Calculated properties

We ran DFT-HSE06 on AlAs3Ga4P2 in No. 44 and found that its calculated band gap is 2.04 eV.
When CoGeHf in No. 62 ((010) biaxial strain, ε = +4.5%) is calculated with v2-sregTM, the calculated band gap is 0.00 eV.
When Al2MnO6Sn in No. 146 is calculated with evGW0@r2SCAN, the calculated band gap is 3.71 eV.
We ran DFT (LDA) on As6In7P in No. 160 and found that its calculated band gap is 0.00 eV.